Computed values

gaseous HfF4(PH3), name: tetrafluoro(phosphine)hafnium | ωB97M-V//ωB97X-D3(BJ) (remark: not checked against measurements) | IP_vert 11.70 eV | adiabatic IP (cation fragments into a weakly bound complex) 9.79 eV | adiabatic electron affinity (AEA) 0.15 eV | vertical detachment energy (VDE) of the anion 1.25 eV
gaseous LaCl3, name: lanthanum trichloride | ωB97M-V//ωB97X-D3(BJ) | IP_vert 11.30 eV
gaseous TeBr3, name: tellurium tribromide | r²SCAN-D4//ωB97X-D3(BJ) (remark: not checked against measurements) | IP_vert 8.59 eV | first adiabatic ionization energy 7.70 eV | vertical first electron affinity 2.77 eV | adiabatic electron affinity (AEA) 3.59 eV | vertical detachment energy (VDE) of the anion 3.62 eV
gaseous ZnEt(OiPr), name: ethyl(isopropoxo)zinc | r²SCAN-D4//ωB97X-D3(BJ) (remark: not checked against measurements) | IP_vert 8.74 eV | first adiabatic ionization energy 8.52 eV
gaseous W(OMe)2, name: dimethoxotungsten | PBE0-D3(BJ)//ωB97X-D3(BJ) (remark: not checked against measurements; a ground state's spin is unsure) | IP_vert 6.38 eV | first adiabatic ionization energy 6.34 eV
gaseous RuF3Cl, name: chlorotrifluororuthenium | r²SCAN-D4//ωB97X-D3(BJ) (remark: not checked against measurements; a ground state's spin is unsure; an electronic state is unsure) | IP_vert 11.32 eV
gaseous Ta(O)Me, name: methyloxotantalum | B2GP-PLYP-D3(BJ)//ωB97X-D3(BJ) (remark: not checked against measurements) | IP_vert 7.26 eV | first adiabatic ionization energy 7.18 eV | adiabatic electron affinity (AEA) 1.22 eV
gaseous AsO2Br, name: bromodioxoarsenic | ωB97M-V//ωB97X-D3(BJ) (remark: not checked against measurements) | IP_vert 11.78 eV | first adiabatic ionization energy 11.25 eV | vertical first electron affinity 1.58 eV | adiabatic electron affinity (AEA) 3.08 eV | vertical detachment energy (VDE) of the anion 4.13 eV
gaseous Ir(Me-amd), name: (N,N'-dimethylacetamidinato)iridium | PBE0-D3(BJ)//ωB97X-D3(BJ) (remark: not checked against measurements) | IP_vert 6.05 eV | first adiabatic ionization energy 5.94 eV | vertical first electron affinity 0.29 eV | adiabatic EA with rearrangement of the anion 0.78 eV | vertical detachment energy of the rearranged negative ion 1.34 eV
gaseous SiCl2(NH2), name: amidodichlorosilicon | PBE0-D3(BJ)//ωB97X-D3(BJ) (remark: not checked against measurements) | IP_vert 8.31 eV | first adiabatic ionization energy 7.08 eV | vertical first electron affinity 1.04 eV | adiabatic electron affinity (AEA) 2.10 eV | vertical detachment energy (VDE) of the anion 3.12 eV
gaseous In(NH2)3, name: triamidoindium | B2GP-PLYP-D3(BJ)//ωB97X-D3(BJ) (remark: not checked against measurements) | IP_vert 8.98 eV | first adiabatic ionization energy 8.36 eV | adiabatic electron affinity (AEA) 0.47 eV | vertical detachment energy (VDE) of the anion 1.26 eV
gaseous Fe(CO)3(CNMe), name: tricarbonyl(methyl isocyanide)iron | r²SCAN-D4//ωB97X-D3(BJ) (remark: not checked against measurements; a ground state's spin is unsure) | IP_vert 7.48 eV | first adiabatic ionization energy 6.80 eV | vertical first electron affinity 1.16 eV | adiabatic electron affinity (AEA) 2.08 eV
gaseous SeHMe, name: hydrido(methyl)selenium | B2GP-PLYP-D3(BJ)//ωB97X-D3(BJ) | IP_vert 8.91 eV
gaseous GeH3Cl, name: chlorogermane | B2GP-PLYP-D3(BJ)//ωB97X-D3(BJ) | IP_vert 11.31 eV
gaseous IrOI, name: iodooxoiridium | B2GP-PLYP-D3(BJ)//ωB97X-D3(BJ) (remark: not checked against measurements; a ground state's spin is unsure) | IP_vert 9.44 eV | first adiabatic ionization energy 9.29 eV
gaseous InH(NH2)2, name: diamidohydridoindium | ωB97M-V//ωB97X-D3(BJ) (remark: not checked against measurements) | IP_vert 8.98 eV | first adiabatic ionization energy 8.44 eV | adiabatic electron affinity (AEA) 0.28 eV | vertical detachment energy (VDE) of the anion 1.15 eV
gaseous SiCl(OMe), name: chloro(methoxo)silicon | r²SCAN-D4//ωB97X-D3(BJ) (remark: not checked against measurements) | IP_vert 9.48 eV | first adiabatic ionization energy 8.84 eV | adiabatic electron affinity (AEA) 0.60 eV | vertical detachment energy (VDE) of the anion 1.05 eV
gaseous BMe2(OSiMe3), name: dimethyl(trimethylsiloxy)borane | r²SCAN-D4//ωB97X-D3(BJ) (remark: not checked against measurements) | IP_vert 9.06 eV | first adiabatic ionization energy 8.64 eV
gaseous Sn(SiH3)2, name: bis(silyl)tin | r²SCAN-D4//ωB97X-D3(BJ) (remark: not checked against measurements) | IP_vert 8.15 eV | adiabatic ionization energy (rearranged cation) 7.30 eV | vertical first electron affinity 1.87 eV | adiabatic electron affinity (AEA) 2.07 eV | vertical detachment energy (VDE) of the anion 2.15 eV
gaseous OsOF, name: fluorooxoosmium | B2GP-PLYP-D3(BJ)//ωB97X-D3(BJ) (remark: not checked against measurements) | IP_vert 9.39 eV | vertical first electron affinity 2.69 eV | adiabatic electron affinity (AEA) 2.75 eV | vertical detachment energy (VDE) of the anion 2.77 eV
gaseous Ta(NEtMe)2, name: bis(ethylmethylamido)tantalum | PBE0-D3(BJ)//ωB97X-D3(BJ) (remark: not checked against measurements) | IP_vert 5.52 eV
gaseous CClBr3, name: tribromochloromethane | ωB97M-V//ωB97X-D3(BJ) | IP_vert 10.40 eV
gaseous CoHF2, name: difluorohydridocobalt | r²SCAN-D4//ωB97X-D3(BJ) (remark: not checked against measurements) | IP_vert 10.74 eV | adiabatic ionization energy (rearranged cation) 8.62 eV | vertical first electron affinity 1.85 eV | adiabatic electron affinity (AEA) 2.49 eV
gaseous Ru(CO)(NH3), name: ammine(carbonyl)ruthenium | B2GP-PLYP-D3(BJ)//ωB97X-D3(BJ) (remark: not checked against measurements) | IP_vert 6.87 eV